Calculations on a lanthanum-on-strontium substitution in PtMg11Sr (C2/m, monoclinic) (1 out of 4) with vdW-DF-C09 (remark: doubtful: it includes the strain energy of another functional's geometry) yield a substitution energy of -0.12 eV.
With PBEsol, we obtain for Sn4Ru4Sr3 (I-43m, cubic) a formation energy of -0.33 eV/atom.
With vdW-DF2, we obtain for NiMg11Sr (P-1, triclinic) a density of states within about 0.4 eV of the Fermi level of 0.529 states/eV per atom.
With r²SCAN, we obtain for Cs2LaBiSe4 (P2/m) a lattice constant a of 7.646 Å, a lattice constant b of 4.420 Å and a lattice constant c of 8.759 Å.
With PBEsol, we obtain for CuBaAs (100) (I41md, tetragonal) (4.4 Å slab) an electron affinity of 1.46 eV.
Calculations on Cd substituting for Zn in Cu2ZnO4 (I41/amd) (1 in 4) with r2SCAN+D3(BJ) (remark: not the ground state) yield a substitution energy of 1.20 eV.
With TM, we obtain for BiSnAu3Sb (Cmcm, orthorhombic) (remark: doubtful: it includes the strain energy of another functional's geometry) a formation energy of 0.01 eV/atom.
Calculations on Al6Au2Pd (001) (Immm, orthorhombic) (6.3 Å slab) with MS0 yield a work function of 4.60 eV.